Computed values

Calculations on gaseous V(NtBu)Cl3 (name: (tert-butylimido)trichlorovanadium) with B2GP-PLYP-D3(BJ)//ωB97X-D3(BJ) (remark: not checked against measurements; the double hybrid and the other functionals disagree; spin-contaminated) yield a vertical ionization energy of 11.25 eV, an adiabatic electron affinity of 1.51 eV and a vertical detachment energy of the anion of 1.89 eV. Calculations on gaseous IrCp(NCMe) (name: (acetonitrile)(cyclopentadienyl)iridium) with ωB97M-V//ωB97X-D3(BJ) (remark: not checked against measurements) yield a vertical ionization energy of 7.74 eV, an adiabatic ionization energy (rearranged cation) of 6.78 eV, an electron affinity (vertical) of 0.21 eV and a vertical detachment energy of the anion of 0.84 eV. With B2GP-PLYP-D3(BJ)//ωB97X-D3(BJ), we obtain for gaseous Co(acac)(CO) (name: (acetylacetonato)(carbonyl)cobalt) (remark: not checked against measurements) a vertical ionization energy of 8.16 eV and an adiabatic ionization potential of 7.51 eV. With r²SCAN-D4//ωB97X-D3(BJ), we obtain for gaseous La(NCO)3 (name: tris(isocyanato)lanthanum) (remark: not checked against measurements) a vertical ionization energy of 9.45 eV, an adiabatic ionization potential of 9.27 eV, an electron affinity (vertical) of 1.52 eV, an adiabatic electron affinity of 1.61 eV and a vertical detachment energy of the anion of 1.84 eV.